DFT results

Compound	Space group	Functional	G-modulus [GPa]	Young's modulus [GPa]
Ir₂TiAl	#123	DFT-r2SCAN	122	314